r2SCAN+rVV10 run on BrF (#19) finished: average electron effective mass = 3.60 mₑ
DFT-r2SCAN run on K2Mo3O12Ti (#166) finished: ΔE(VB1–VB2) = 0.01 eV
r2SCAN+rVV10 run on AgCl3KRb (#11) finished: nearest-neighbour bond length d(Ag–Cl) = 2.53 Å, nearest-neighbour bond length d(K–Cl) = 3.03 Å, nearest-neighbour bond length d(Rb–Cl) = 3.19 Å
DFT-HSE06 run on olivine-type AsLiMgO4 finished: calculated energy gap = 5.79 eV